Calculated properties

alpha-SrCN2 (Pnma), Y on Sr's site; DD-RSH-CAM (remark: further charges may be stable); charge-state transition level (+1/-1) referenced to the VBM: 5.50 eV; charge-state transition level (+1/-1) under the CBM: 0.90 eV